Rb4Hf2B7N7F12 (P3)
functional: r2SCAN
hole self-trapping energy: 0.11 eV
single-particle level of the hole polaron measured from the VBM: 2.97 eV

LaYAl2O6 (Pmn21, #31)
functional: r2SCAN
hole self-trapping energy: 0.51 eV
single-particle level of the hole polaron measured from the VBM: 1.48 eV

Na15SrO(CN2)7(OH) (Cm, #8)
functional: r2SCAN+rVV10
hole self-trapping energy: 0.85 eV
single-particle level of the hole polaron measured from the VBM: 1.92 eV

Mg2In3S6 (P1, #1)
functional: r2SCAN
hole self-trapping energy: 0.90 eV
single-particle level of the hole polaron measured from the VBM: 1.81 eV

NaSnOF3 (Pnma, #62)
functional: r2SCAN
hole self-trapping energy: 1.61 eV
single-particle level of the hole polaron measured from the VBM: 3.51 eV

B10O9N4 (P-62m, #189)
functional: r2SCAN+rVV10
remark: no self-trapped carrier was found
hole self-trapping energy: 0.00 eV

Be3AlPON4 (P21, #4)
functional: r2SCAN+rVV10
hole self-trapping energy: 0.52 eV
single-particle level of the hole polaron measured from the VBM: 1.98 eV

Ba2GaTaO6 (Fm-3m, #225)
functional: r2SCAN
hole self-trapping energy: 0.32 eV
single-particle level of the hole polaron measured from the VBM: 1.18 eV

Sr15Sn(CN2)16 (R3m, #160)
functional: r2SCAN
hole self-trapping energy: 1.20 eV
single-particle level of the hole polaron measured from the VBM: 2.53 eV

Ca4Al6O13 (I-43m, #217)
functional: r2SCAN
hole self-trapping energy: 1.01 eV
single-particle level of the hole polaron measured from the VBM: 2.08 eV
depth of the self-trapped hole level on O: 2.08 eV

Si2S3 (P-31m, #162)
functional: r2SCAN+rVV10
remark: no self-trapped carrier was found
hole self-trapping energy: 0.00 eV

LiZr2Sn3TaO13 (P21)
functional: r2SCAN
hole self-trapping energy: 0.79 eV
single-particle level of the hole polaron measured from the VBM: 1.99 eV

Cd(OH)Cl (P63mc, #186)
functional: r2SCAN+rVV10
hole self-trapping energy: 0.45 eV
single-particle level of the hole polaron measured from the VBM: 2.10 eV

tetragonal PbTeO3
functional: r2SCAN
hole self-trapping energy: 0.41 eV
single-particle level of the hole polaron measured from the VBM: 1.42 eV

NbXeF7 (P21/c)
functional: r2SCAN+rVV10
hole self-trapping energy: 1.27 eV
single-particle level of the hole polaron measured from the VBM: 3.47 eV

BeAlB3O7 (C2221, #20)
functional: r2SCAN
hole self-trapping energy: 0.51 eV
single-particle level of the hole polaron measured from the VBM: 1.82 eV